Computed values

Sr5GaO2 in Cmmm was studied in DFT (r2SCAN), where its modulus of elasticity in shear equals 30 GPa and its modulus of elasticity in tension equals 72 GPa.